Computed values

With DFT-r2SCAN, we obtain for a zirconium substitutional on scandium in rhombohedral ScBiO3 in R3c (1 out of 6) an a-axis lattice constant of 5.791 Å, a c-axis length of 14.44 Å, a doped-site bond distance d_avg, averaged over the 6 nearest neighbours of 2.113 Å and an atomic volume change ΔΩ/Ω0 of 1.256 %.
With DFT-r2SCAN, we obtain for an aluminum substitutional on zinc (next to 1 Se and 3 Te) in trigonal ordered ZnSe0.5Te0.5 in P3m1 (25% Al-doped) an a-axis lattice constant of 4.294 Å, a c-axis length of 6.636 Å, a doped-site bond distance d_avg, averaged over the 4 nearest neighbours of 2.580 Å and an atomic volume change ΔΩ/Ω0 of 3.313 %.
Calculations on Sb substituting for Sn (site 2 of 2) in Ag5CuSn2 in Pm (1 in 8) with DFT-PBEsol yield an a-axis lattice constant of 5.066 Å, a cell parameter along the b axis of 4.674 Å, a c-axis length of 5.934 Å, a doped-site bond distance d_avg, averaged over the 12 nearest neighbours of 2.945 Å and an atomic volume change ΔΩ/Ω0 of 0.427 %.
With DFT-PBE, we obtain for ScCo2 in Fd-3m an a-axis lattice constant of 6.901 Å. Measurements on it find a = 6.921 Å (C15 Cu2Mg type).
With DFT-r2SCAN, we obtain for triclinic ordered AlP0.75Sb0.25 in P1 an a-axis lattice constant of 3.990 Å, a cell parameter along the b axis of 6.915 Å and a c-axis length of 6.922 Å.
Calculations on monoclinic PtSiSe2TeS in Cm with PBE+D3(BJ) yield an a-axis lattice constant of 12.72 Å, a cell parameter along the b axis of 3.627 Å, a c-axis length of 6.259 Å, a crystal density of 7.129 g/cc, a mean distance to the closest neighbouring atom of 2.440 Å and a cell angle beta (conventional cell) of 119.3 °.
Calculations on hexagonal ordered Sr0.5Ca0.5Mg2 in P6_3mc with DFT-PBEsol yield an a-axis lattice constant of 6.309 Å, a c-axis length of 10.10 Å, a crystal density of 2.146 g/cc, a mean distance to the closest neighbouring atom of 3.286 Å and a minimum nearest-neighbour distance of 3.117 Å.
With DFT-PBEsol, we obtain for a bismuth substitutional on titanium in rutile (TiO2) (1 out of 8) an a-axis lattice constant of 4.662 Å, a c-axis length of 3.018 Å, a doped-site bond distance d_avg, averaged over the 6 nearest neighbours of 2.179 Å and an atomic volume change ΔΩ/Ω0 of 5.627 %.
Calculations on a tin substitutional on gallium in rhombohedral ordered Ga0.5Al0.5P0.5Sb0.5 in R3m (1 out of 7) with DFT-PBEsol yield an a-axis lattice constant of 4.091 Å, a c-axis length of 20.68 Å, a doped-site bond distance d_avg, averaged over the 4 nearest neighbours of 2.729 Å and an atomic volume change ΔΩ/Ω0 of 1.405 %.
With DFT-PBEsol, we obtain for Pd3NiGe2Si2 in Pm an a-axis lattice constant of 5.536 Å, a cell parameter along the b axis of 3.477 Å, a c-axis length of 6.048 Å, a crystal density of 8.264 g/cc, a mean distance to the closest neighbouring atom of 2.401 Å and an average distance d_avg from Ni to the 6 nearest atoms of 2.419 Å.
With PBE+D3(BJ), we obtain for antimony on a lattice site in t-Se (1 out of 27) an a-axis lattice constant of 4.066 Å, a c-axis length of 5.159 Å, a doped-site bond distance d_avg, averaged over the 2 nearest neighbours of 2.677 Å and an atomic volume change ΔΩ/Ω0 of 0.783 %.
Calculations on rock-salt SnTe in Fm-3m with DFT (LDA) yield an a-axis lattice constant of 6.226 Å. When SnTe (Fm-3m) is measured, a = 6.313 Å (fcc, 298 K).
With DFT-PBEsol, we obtain for B substituting for Si in 3C-SiC in F-43m (1 in 16) an a-axis lattice constant of 4.328 Å, a doped-site bond distance d_avg, averaged over the 4 nearest neighbours of 1.741 Å and an atomic volume change ΔΩ/Ω0 of -2.105 %.
Calculations on α-NaCoO2 with DFT-r2SCAN yield an a-axis lattice constant of 2.882 Å, a c-axis length of 15.48 Å, a crystal density of 5.098 g/cc, a mean distance to the closest neighbouring atom of 2.026 Å and a minimum nearest-neighbour distance of 1.932 Å. As measured, it has a = 2.88, c = 15.58 Å (rhombohedral, ABCABC oxygen packing, powder).
Calculations on Si substituting for P in Al2PSb in P3m1 (25% Si) with DFT-PBEsol yield an a-axis lattice constant of 4.064 Å, a c-axis length of 6.915 Å, a doped-site bond distance d_avg, averaged over the 4 nearest neighbours of 2.419 Å and an atomic volume change ΔΩ/Ω0 of 0.585 %.
Calculations on N substituting for O (site 3 of 6) in TaVO5 in Pmm2 (10% N) with DFT-r2SCAN yield an a-axis lattice constant of 3.729 Å, a cell parameter along the b axis of 12.57 Å, a c-axis length of 3.889 Å, a ⟨dNN⟩ at the dopant site of 1.709 Å and an atomic volume change ΔΩ/Ω0 of 0.464 %.